## Sr3Al2O6 (I4/mmm)
G0W0@r2SCAN, before the exciton results
computed band gap by G0W0, before the exciton: 4.54 eV

## Bi2OSe2 (P4/nmm)
G0W0@r2SCAN, before the exciton results
computed band gap by G0W0, before the exciton: 1.23 eV

## ZnMoO4 (P2/c)
G0W0@r2SCAN, before the exciton results
computed band gap by G0W0, before the exciton: 3.88 eV

## Hf3TiO8 (I-42m)
G0W0@r2SCAN, before the exciton results
computed band gap by G0W0, before the exciton: 5.65 eV

## Cd3TeS2 (Fdd2)
G0W0@r2SCAN, before the exciton results
computed band gap by G0W0, before the exciton: 1.91 eV

## Y2Ge2O7 (P43212)
G0W0@r2SCAN, before the exciton results
computed band gap by G0W0, before the exciton: 6.70 eV

## Ga2GeO5 (Pnnm)
G0W0@r2SCAN, before the exciton results
computed band gap by G0W0, before the exciton: 5.36 eV

## cubic strontium titanate
G0W0@r2SCAN, before the exciton results
computed band gap by G0W0, before the exciton: 3.67 eV

## YAlGeO5 (Pbam)
G0W0@r2SCAN, before the exciton results
computed band gap by G0W0, before the exciton: 6.99 eV

## Sr2SeS (R-3m)
G0W0@r2SCAN, before the exciton results
computed band gap by G0W0, before the exciton: 4.13 eV

## AsTeS2 (P1)
G0W0@r2SCAN, before the exciton results
computed band gap by G0W0, before the exciton: 1.81 eV

## SrGe(PO4)2 (C2/c)
G0W0@r2SCAN, before the exciton results
computed band gap by G0W0, before the exciton: 8.03 eV

## Sc4In2O9 (P-3c1)
G0W0@r2SCAN, before the exciton results
computed band gap by G0W0, before the exciton: 5.85 eV

## Y4Al4O11 (P1)
G0W0@r2SCAN, before the exciton results
computed band gap by G0W0, before the exciton: 3.55 eV

## lithium pyrophosphate (P-1)
G0W0@r2SCAN, before the exciton results
computed band gap by G0W0, before the exciton: 9.62 eV

## HfSnO4 (P2/c)
G0W0@r2SCAN, before the exciton results
computed band gap by G0W0, before the exciton: 5.66 eV